1. Ru in P63/mmc, solute element Mo at the (0001)-oriented free surface, unreconstructed, with the A step (close-packed, with a square microfacet), on the vicinal (01-19) surface with terraces 10.5 Å wide on average, between A and B steps in turn, one Mo per 8.1 Å of step, with Mo in place of a top-layer Ru atom at the step's foot: GGA-PBEsol vertical distance above the unrelaxed step edge -2.03 angstrom, lateral position relative to the bulk-terminated step edge (lower-terrace side positive) 1.59 angstrom, closest Mo-Ru contact 2.56 angstrom